{"formula": "scandium aluminum nitride Sc2AlN3", "sg": "P2/m", "xc": "PBEsol", "lattice parameter a [Å]": 5.349, "cell parameter along the b axis [Å]": 3.078, "lattice parameter c [Å]": 7.538, "mass per unit volume [g/cm3]": 4.252, "mean nearest-neighbour (NN) spacing [Å]": 2.141, "conventional unit cell angle β [deg]": 90.32}